DFT results

With DD-PBE0 on HSE06 geometries, we obtain for a Vac_Ga-F_N pair in wurtzite GaN (charge +2, spin 3/2, about Cs symmetry, nucleus: Ga with 4 N at 1.93 to 1.94 Å, 1.93 Å from the atom with the most spin, mean of 2 alike, the lower in isotropic coupling's size of 2 such) (remark: a state with opposed spins is lower; the ground state is unsure; the isotropic part lacks core polarization) a gallium-69 contact hyperfine constant of -34.2 MHz and a ⁶⁹Ga anisotropic hyperfine parameter b (A∥ = a + 2b) of -0.42 MHz.
Calculations on a H_i-C_O pair in beta-Ga2O3 (charge 0, spin 1/2, on the O site with 3 Ga at a mean 1.91 Å, about Cs symmetry, nucleus: Ga with 3 O at 1.84 to 1.88 Å and 1 C at 1.91 Å, 1.91 Å from the atom with the most spin) with DD-PBE0 on HSE06 geometries (remark: this charge is never the stable one; the isotropic part lacks core polarization) yield a gallium-69 contact hyperfine constant of -148 MHz and a ⁶⁹Ga anisotropic hyperfine parameter b (A∥ = a + 2b) of 3.34 MHz.
Calculations on a Vac_Ga-N_As pair in cubic GaAs (charge -1, spin 1, about Cs symmetry, nucleus: Ga with 4 As at 2.44 to 2.47 Å, 2.44 Å from the atom with the most spin, mean of 2 alike) with PBEsol on HSE06 geometries (remark: the isotropic part lacks core polarization) yield a gallium-69 contact hyperfine constant of -9.74 MHz and a ⁶⁹Ga anisotropic hyperfine parameter b (A∥ = a + 2b) of 1.77 MHz.
With HSE06, we obtain for an O_i-Al_Ga pair in InGaZnO4 (space group P2/m) (Ga and Zn ordered in rows, charge +1, spin 1/2, about Cs symmetry, nucleus: Ga with 5 O at 1.89 to 2.06 Å, 4.28 Å from the atom with the most spin) (remark: the isotropic part lacks core polarization) a gallium-69 contact hyperfine constant of -1.28 MHz and a ⁶⁹Ga anisotropic hyperfine parameter b (A∥ = a + 2b) of 0.15 MHz.
With r2SCAN on HSE06 geometries, we obtain for a Vac_P center in zinc blende GaP (space group F-43m) (charge 0, spin 1/2, about Cs symmetry, nucleus: Ga with 3 P at 2.35 to 2.41 Å, with the most spin, mean of 2 alike) (remark: this charge is never the stable one; the isotropic part lacks core polarization; in a test radical the isotropic part was over 25% off the all-electron value) a gallium-69 contact hyperfine constant of 621 MHz and a ⁶⁹Ga anisotropic hyperfine parameter b (A∥ = a + 2b) of 32.9 MHz.